oxygen (O) (Cmcm, no. 63) by r2SCAN+D4 => volume per atom 12 Å^3/atom
YGaCO (R-3m, no. 166) by HSE => computed band-gap energy 1.6 eV
Ca4AsSeSCl (I-4m2, no. 119) by MACE-MPA-0 (machine-learned potential) => formation energy -1.9 eV/atom
ScCu2GaO4 (P-3m1, no. 164) by r²SCAN (remark: doubtful: two programs disagree under PBEsol) => Tr(κL)/3 at 300 K 16.96 W m-1 K-1, κph(300 K) perpendicular to the c axis 13.45 W m-1 K-1, directionally averaged lattice thermal conductivity at 300 K without isotope scattering 17.22 W m-1 K-1
La3AuAl3Si2 (P-62m, no. 189) by HSE03 => computed band-gap energy 0.0 eV
Ga4Al (C2/m, no. 12) by GGA-PBEsol => volume per atom 17 Å^3/atom
Li3Ru (P6_3/mmc, no. 194), with the lattice vectors of Mg3Ru by DFT-LDA => net magnetic moment μ 0.3 Bohr magnetons per atom
VNi6Bi (P4/mmm, no. 123), (001) plane strained biaxially by -2% by rSCAN => computed band-gap energy 0.0 eV
TiZrNb2Si2 (I4mm, no. 107) by r²SCAN => formation energy -0.7 eV/atom
K2Li2SeTe (P4mm, no. 99), -2.4% uniaxial deformation along [110] by r2SCAN+D3(BJ) => lowest zone-center optical phonon frequency (negative if imaginary) 80.92 1/cm, average ε∞ 3.972, zero-frequency electronic refractive index (directional average) 1.993
Cd3STe2 (P3m1, no. 156) by GGA-PBEsol => volume per atom 31 Å^3/atom
AlCo3Pt2 (P2/m, no. 10) by PBEsol+DMFT => max. long-lived d moment (PM state) 0.657 μB, largest unscreened (instantaneous) d-shell local moment 1.563 μB, mass enhancement m*/m 1.857
WGe (P2_13, no. 198), ε = -4.5% along [111], all other strain components zero by SevenNet-l3i5 (machine-learned potential) => strain energy 28.71 meV/atom, uniaxial stress (tension positive) -14.09 GPa
Hf2TiVN (P4/mmm, no. 123) by GGA-PBEsol => ρλ figure of merit for basal-plane transport 10.70 10⁻¹⁶ Ω m², bulk resistivity × MFP, c direction 10.72 10⁻¹⁶ Ω m², Voigt-Reuss-Hill Poisson ratio ν_VRH 0.263, polycrystalline longitudinal elastic wave velocity vl 5.548 km/s, transverse acoustic velocity vT in polycrystalline form 3.147 km/s, Debye temperature from elastic constants 418.0 K
PbGaAlSe4 (P4/nbm, no. 125) by GGA-PBEsol => volume per atom 26 Å^3/atom
LiMgGaO3 (Imm2, no. 44) by PBEsol on HSE06 bands + spin-orbit coupling => μn (directional avg., T = 300 K) 238.6 cm2/V·s